{"formula": "Sn₄Pt", "sg": "Ccce", "case": "(001)-oriented surface, 9.8 Å thick layer", "xc": "DFT (PBE)", "mean nearest-neighbor separation [Å]": 2.716, "film thickness measured between the outermost atomic centers [Å]": 8.567, "shortest nearest-neighbor distance [Å]": 2.667}